Compound; Space group; System; Functional; Result; observed
zinc-blende ZnS; -; uniaxially strained by -3% along [001]; hybrid DFT (HSE06); computed band-gap energy 3.17 eV; unstrained ZnS (cubic, F-43m): band gap = 3.8 eV (single crystal)
ZnPdTi2; I4/mmm; -; PET-OMat-S (machine-learned potential); bulk modulus K 115 GPa; -
B4PAsSb2; I-42m; -; DFT (PBEsol); frequency of the lowest Γ-point optical mode (negative values denote imaginary frequencies) 162.4 cm-1; -
NiAs-type CuSn; -; (0001)-plane biaxial strain: -1%; HISS; "density of states within about 0.2 eV of the Fermi energy 0.249 states/eV per atom; mean Fermi velocity ⟨vF⟩ 14.04 10⁵ m/s"; -